Simulation summary

Within r2SCAN, Li5MgAu6 (space group P2/m) is found to have a permittivity at 633 nm (ε1) of -22 and a permittivity at 633 nm (ε2) of 16.
Within r2SCAN, Sn2SbO6 (space group #136) is found to have a permittivity at 633 nm (ε1) of 2.7 and a permittivity at 633 nm (ε2) of 3.1.
HfNiPtAl (space group F-43m) was studied in r2SCAN, where its permittivity at 633 nm (ε1) equals 5.2 and its permittivity at 633 nm (ε2) equals 8.4.
Ba6PdAg5 (space group #65) was studied in r2SCAN, where its permittivity at 633 nm (ε1) equals 7.3 and its permittivity at 633 nm (ε2) equals 9.7.
Dy3PbC (space group #221) was studied in r2SCAN, where its permittivity at 633 nm (ε1) equals 5.3 and its permittivity at 633 nm (ε2) equals 20.
Within r2SCAN, YNiSb (space group #194) is found to have a permittivity at 633 nm (ε1) of 0.12 and a permittivity at 633 nm (ε2) of 14.
NbPtSe4 (space group #8) was studied in r²SCAN+rVV10, where its permittivity at 633 nm (ε1) equals 8.9 and its permittivity at 633 nm (ε2) equals 10.
Sr2PtGa3 (space group Fmmm) was studied in r2SCAN, where its permittivity at 633 nm (ε1) equals -11 and its permittivity at 633 nm (ε2) equals 8.5.
HfAuZn2 (space group Cmcm) was studied in r2SCAN, where its permittivity at 633 nm (ε1) equals 0.92 and its permittivity at 633 nm (ε2) equals 20.
Sr2AuZn4Si3 (space group P-4m2) was studied in r2SCAN, where its permittivity at 633 nm (ε1) equals 7.1 and its permittivity at 633 nm (ε2) equals 15.
Ta2V3C4 (space group #12) was studied in r2SCAN, where its permittivity at 633 nm (ε1) equals 1.0 and its permittivity at 633 nm (ε2) equals 20.
Within r2SCAN, PbMo6Se8 (space group R-3) is found to have a permittivity at 633 nm (ε1) of 16 and a permittivity at 633 nm (ε2) of 11.
YCo2Si2 (space group #139) was studied in r2SCAN, where its permittivity at 633 nm (ε1) equals -2.7 and its permittivity at 633 nm (ε2) equals 14.
Within r2SCAN, ZrZn7 (space group #123) is found to have a permittivity at 633 nm (ε1) of -2.8 and a permittivity at 633 nm (ε2) of 37.
Mg4Ag5Zn (space group P4/mmm) was studied in r2SCAN, where its permittivity at 633 nm (ε1) equals -7.7 and its permittivity at 633 nm (ε2) equals 17.
Within r2SCAN, YPd12In3 (space group #123) is found to have a permittivity at 633 nm (ε1) of -1.2 and a permittivity at 633 nm (ε2) of 29.